Calculated properties

Within HSE06, orthorhombic intermetallic MgRuGa (Cmcm, no. 63) is found to have a theoretical VBM–CBM gap of 0.00 eV.
Within LDA, orthorhombic AlBNP (Pmm2, no. 25) (-1.2% uniaxial strain along [001]) is found to have a theoretical VBM–CBM gap of 0.00 eV.
orthorhombic intermetallic RhPtAl2 (Cmmm, no. 65) (on the lattice of RhNiAl2) was studied in optPBE-vdW, where its theoretical VBM–CBM gap equals 0.00 eV.
tetragonal Mg3BN3 (P4/mmm, no. 123) (-1% uniaxial strain along [001]) was studied in r²SCAN, where its ΔE vs. the undeformed cell equals 0.969 meV per atom and its uniaxial stress (tension positive) equals -2.807 GPa.
monoclinic La2YF3At6 (Cm, no. 8) was studied in PET-MAD-S 1.6+D3(BJ) (machine-learned potential), where its E_f equals -2.53 eV atom⁻¹.
Within PBEsol, tetragonal strontium calcium oxide (SrCaO2) (P4/mmm, no. 123) (3 + 3 superlattice) is found to have a volume per atom of 15.3 Å^3/atom.
Within TASK, tetragonal Li2BaGeO4 (I-42m, no. 121) is found to have a theoretical VBM–CBM gap of 6.11 eV.
Within HSE06, orthorhombic KRbCdFCl3 (Imm2, no. 44) (remark: doubtful: the cell and its end members may not have kept one structure) is found to have an enthalpy of mixing ΔH_mix from the Immm end members Rb2CdFCl3 and K2CdFCl3 of 0.789 meV per atom.
Within PBEsol, tetragonal intermetallic Rh5Zn (P4/mmm, no. 123) (+0.8% biaxial strain in the (001) plane) (remark: without LO-TO splitting) is found to have a maximum zone-center phonon frequency (no LO-TO splitting) of 243 cm^-1.
Within LDA, orthorhombic TaNbAsN (Pmm2, no. 25) is found to have a density of states within about 0.2 eV of the Fermi energy of 0.135 states/eV per atom.
ScCuIn (F-43m) was studied in MS-PBEl, where its theoretical VBM–CBM gap equals 0.00 eV.
tetragonal intermetallic Ti3RuZn4 (P4/mmm, no. 123) was studied in MACE-MPA-0 (machine-learned potential) (remark: without LO-TO splitting), where its maximum zone-center phonon frequency (no LO-TO splitting) equals 224 cm^-1.
monoclinic magnesium niobium sulfide (MgNb2S6) (C2/m, no. 12) was studied in PBEsol, where its directional harmonic mean hole mass ⟨1/mh*⟩⁻¹ equals 1.219 m_0, its GH equals 11.50 GPa, its Hill Young's modulus EH equals 29.99 GPa, its Voigt-Reuss-Hill Poisson ratio ν_VRH equals 0.304 and its longitudinal acoustic velocity (polycrystalline average) equals 3.706 km s⁻¹.
monoclinic tin hafnium vanadium sulfide (SnHfV2S8) (P2/m, no. 10) was studied in HSE06+D3(BJ) (remark: doubtful: the cell isn't fully relaxed), where its E_f equals -1.11 eV atom⁻¹.
Within GLLB-SC, trigonal calcium tin telluride (Ca2SnTe3) (P-3m1, no. 164) is found to have a theoretical VBM–CBM gap of 2.18 eV.
Within HISS, monoclinic Sr2Ca2Mg2SbAsP2 (Cm, no. 8) is found to have a theoretical VBM–CBM gap of 1.81 eV.
trigonal cesium thallium iodide (CsTl2I3) (P-3m1, no. 164) was studied in TM, where its volume per atom equals 46.4 Å^3/atom.
Within WC, tetragonal intermetallic ScIrGa5 (P4/mmm, no. 123) is found to have an E_f of -0.54 eV atom⁻¹.
Within PET-OMat-S (machine-learned potential), cubic Co (Pm-3n, no. 223) is found to have a lowest q = 0 optical phonon frequency ν_opt (minus sign if imaginary) of 114.4 cm^-1.
KHgBiBr3Cl3 (P1) was studied in r²SCAN, where its lowest q = 0 optical phonon frequency ν_opt (minus sign if imaginary) equals 24.23 cm^-1, its orientationally averaged electronic relative permittivity εr,∞ equals 3.378 and its mean long-wavelength refractive index equals 1.838.
Within LAK, rhombohedral hafnium niobium sulfide (HfNb3S6) (R-3, no. 148) is found to have a volume per atom of 22.5 Å^3/atom.
Within revTPSS, tetragonal intermetallic Y2RuZn (P4/mmm, no. 123) is found to have an E_f of -0.34 eV atom⁻¹.
Within r²SCAN, rhombohedral ZnGa4As4S (R3m, no. 160) is found to have a me* of 0.07 m_0.
Within r²SCAN, triclinic CsSiSe3 (P-1, no. 2) is found to have an E_f of -0.87 eV atom⁻¹.